DFT results

formula & space group & functional & result \\
\hline
TlCuFeSe$_{2}$ & I-4m2 & r²SCAN shifted to the HSE06 gap & refractive index perpendicular to the c axis at 589 nm 3.15; c-axis refractive index at 589 nm 2.91 \\
NaNbO$_{2}$F$_{2}$ & P2$_{1}$/c & r²SCAN shifted to the HSE06 gap & refractive index at 589 nm for light polarized at 7° to a 1.76; n$_{b}$(589 nm) 1.83; RI at 589 nm (close to the ab-plane normal) 1.96 \\
C$_{6}$H$_{16}$O$_{4}$SSn & P-1 & r²SCAN+rVV10 shifted to the HSE06 gap & n(589 nm) at 30° from the b axis 1.60; principal refractive index at 589 nm (axis inclined 28° to c) 1.60; refractive index at 589 nm for light polarized at 25° to a 1.65 \\
Tl2VCl4 & I4/mmm & r²SCAN+U+rVV10 shifted to the HSE06 gap & refractive index perpendicular to the c axis at 589 nm 2.04; c-axis refractive index at 589 nm 2.07 \\
Ba$_{2}$YCu$_{3}$O$_{6}$F & Pmmm & r²SCAN shifted to the HSE06 gap & index of refraction along a at a wavelength of 589 nm 2.49; n$_{b}$(589 nm) 2.90; c-axis refractive index at 589 nm 2.29 \\
B$_{2}$TeO$_{5}$ & C2/c & r²SCAN+rVV10 shifted to the HSE06 gap & index of refraction along a at a wavelength of 589 nm 1.73; n(589 nm, E ⊥ ab) 1.80; n$_{b}$(589 nm) 1.82 \\
MgV$_{4}$O$_{8}$ & Pm & r²SCAN+U shifted to the HSE06 gap & refractive index at 589 nm for light polarized at 18° to a 2.54; n$_{b}$(589 nm) 2.71; principal refractive index at 589 nm (axis inclined 17° to c) 3.65 \\
AlSiPS & P3m1 & r²SCAN+rVV10 shifted to the HSE06 gap & refractive index perpendicular to the c axis at 589 nm 2.94; c-axis refractive index at 589 nm 2.65 \\
BaSrMnTe$_{3}$ & Cmcm & r²SCAN+rVV10 shifted to the HSE06 gap & index of refraction along a at a wavelength of 589 nm 2.75; n$_{b}$(589 nm) 2.68; c-axis refractive index at 589 nm 2.75 \\
Ca2TeI2 & R-3m & r²SCAN+rVV10 shifted to the HSE06 gap & refractive index perpendicular to the c axis at 589 nm 2.21; c-axis refractive index at 589 nm 2.18 \\
Y$_{2}$FeSbO$_{7}$ & Imma & r²SCAN+U shifted to the HSE06 gap & index of refraction along a at a wavelength of 589 nm 2.11; n$_{b}$(589 nm) 2.03; c-axis refractive index at 589 nm 2.05 \\
SrLaZnRuO$_{6}$ & Pc & r²SCAN shifted to the HSE06 gap & principal refractive index at 589 nm (axis inclined 54° to c) 2.48; refractive index at 589 nm for light polarized at 19° to a 2.50; n$_{b}$(589 nm) 2.51 \\
Rb2NaCaBr5 & Cmc21 & r²SCAN+rVV10 shifted to the HSE06 gap & index of refraction along a at a wavelength of 589 nm 1.72; n$_{b}$(589 nm) 1.72; c-axis refractive index at 589 nm 1.71 \\
Na$_{2}$S$_{5}$ & Pba2 & r²SCAN shifted to the HSE06 gap & index of refraction along a at a wavelength of 589 nm 2.47; n$_{b}$(589 nm) 2.37; c-axis refractive index at 589 nm 2.03 \\
Ca$_{4}$Ta$_{2}$O$_{9}$ & P6$_{3}$/m & r²SCAN shifted to the HSE06 gap & refractive index perpendicular to the c axis at 589 nm 1.94; c-axis refractive index at 589 nm 1.83 \\
AgTaWO$_{6}$ & R3 & r²SCAN shifted to the HSE06 gap & refractive index perpendicular to the c axis at 589 nm 2.43; c-axis refractive index at 589 nm 2.33 \\
beta-BaZn$_{2}$P$_{2}$ & - & r²SCAN shifted to the HSE06 gap & refractive index perpendicular to the c axis at 589 nm 3.40; c-axis refractive index at 589 nm 3.65 \\
LiSrIBr$_{2}$ & P2$_{1}$/m & r²SCAN+rVV10 shifted to the HSE06 gap & principal refractive index at 589 nm (axis inclined 28° to c) 1.78; n$_{b}$(589 nm) 1.79; refractive index at 589 nm for light polarized at 29° to a 1.81 \\
Th(SeO3)2 & P21/c & r²SCAN shifted to the HSE06 gap & n(589 nm, E ⊥ ab) 1.87; n$_{b}$(589 nm) 1.95; index of refraction along a at a wavelength of 589 nm 1.95 \\
KNa$_{3}$Al$_{4}$Se$_{6}$ & C2/m & r²SCAN+rVV10 shifted to the HSE06 gap & n(589 nm, E ⊥ ab) 2.39; index of refraction along a at a wavelength of 589 nm 2.43; n$_{b}$(589 nm) 2.43 \\
Rb$_{4}$LaNp$_{3}$S$_{8}$ & R-3m & r²SCAN+rVV10 shifted to the HSE06 gap & refractive index perpendicular to the c axis at 589 nm 2.82; c-axis refractive index at 589 nm 2.23 \\
C$_{9}$H$_{4}$Ag$_{2}$N$_{2}$O$_{3}$ & C2/c & r²SCAN+rVV10 shifted to the HSE06 gap & n(589 nm, E ⊥ ab) 1.86; n$_{b}$(589 nm) 2.08; index of refraction along a at a wavelength of 589 nm 2.32 \\
Cs$_{3}$ClF$_{6}$ & Immm & r²SCAN shifted to the HSE06 gap & index of refraction along a at a wavelength of 589 nm 1.46; n$_{b}$(589 nm) 1.66; c-axis refractive index at 589 nm 1.66 \\
LiCuAl$_{2}$S$_{4}$ & I-4 & r²SCAN shifted to the HSE06 gap & refractive index perpendicular to the c axis at 589 nm 2.27; c-axis refractive index at 589 nm 2.25 \\